Computed values

Task: estimate the r2SCAN result for Sr8PtSi2O14 (20-1) (C2) (terminated by O over SiO).
Answer: γ_surf 1.02 J/m2

Task: estimate the r2SCAN result for B2 NiAl (111) (terminated by a half layer of Ni over Al).
Answer: perpendicular relaxation of the outermost nickel atoms away from the slab's central plane -0.32 Å

Task: estimate the r2SCAN with HSE06 band edges result for a F substitutional on O in Li2(OH)I (Pnma) (at the chemical potential limit most favorable to the defect).
Answer: formation energy in the +1 charge state with the Fermi level at the valence band maximum 0.34 eV, formation energy in the 0 charge state with the Fermi level at the valence band maximum 3.22 eV and formation energy in the -1 charge state with the Fermi level at the valence band maximum 5.88 eV

Task: estimate the r2SCAN result for NaInS2 (10-14) (R-3m) (terminated by S over NaIn).
Answer: perpendicular relaxation of the outermost sulfur atoms away from the slab's central plane 0.09 Å